Computed values

Task: estimate the AM05 result for a (100)-oriented surface of tetragonal OSb₂Sr₄ (I4mm) (4.9-Å-thick slab) (remark: doubtful: it includes the strain energy of another functional's geometry).
Answer: E_surf 0.6 J m-2

Q: What does DFT (PBEsol) give for a (010)-oriented surface of orthorhombic Al₅AsNP₃ (Imm2) (5.7-Å-thick slab)?
A: The E_surf is 1.0 J m-2.